B₂NP [R3m] (-2% biaxial strain in the (0001) plane) was studied in GGA-PBE (remark: without LO-TO splitting), where its maximum zone-center phonon frequency (no LO-TO splitting) equals 968 1/cm.